According to r2SCAN+rVV10//rev-vdW-DF2, Mo(PF3)6(g) + 4 SiH3Cl(g) → MoSi2(s) + 6 PF3(g) + 2 SiCl2(g) + 6 H2(g) (remark: this method missed its lab check, putting depositions too far uphill) has a Gibbs free energy change at 200 °C for gaseous reactants and products each at 1 bar of -0.99 eV, a Gibbs free energy change at 300 °C for gaseous reactants and products each at 1 bar of -2.26 eV and a Gibbs free energy change at 400 °C for gaseous reactants and products each at 1 bar of -3.53 eV.